Simulation summary

DFT-r2SCAN predicts that ZrMn3Ni12 in P4/mmm, #123 has a net spin moment of 1.02 Bohr magnetons per atom.
r2SCAN+rVV10 gives Tl3RuBr7 in P1, #1 a net spin moment of 0.00 Bohr magnetons per atom.
r2SCAN+U gives BaCr(BO3)2 in P-1, #2 a net spin moment of 0.20 Bohr magnetons per atom.
r2SCAN+U predicts that BaLuCuFeO5 in P4mm, #99 has a net spin moment of 0.00 Bohr magnetons per atom.
r2SCAN+rVV10 gives MnCrSe4 in P2/m, #10 a net spin moment of 0.88 Bohr magnetons per atom.
DFT-r2SCAN predicts that Cr2RhPt in I-4m2, #119 has a net spin moment of 0.00 Bohr magnetons per atom.
DFT-r2SCAN gives V5CrAl2 in I4/mmm, #139 a net spin moment of 0.00 Bohr magnetons per atom.
DFT-r2SCAN predicts that VNi5 in Cmmm, #65 has a net spin moment of 0.07 Bohr magnetons per atom.
DFT-r2SCAN gives Sc4HfIn5 in P4/mmm a net spin moment of 0.00 Bohr magnetons per atom.
r2SCAN+rVV10 gives Co(IO3)2·4H2O in P21/c a net spin moment of 0.14 Bohr magnetons per atom.
DFT-r2SCAN gives MgNi5Sb in P4/mmm, #123 a net spin moment of 0.00 Bohr magnetons per atom.
r2SCAN+U gives Li4CoRuO6 in C2 a net spin moment of 0.00 Bohr magnetons per atom.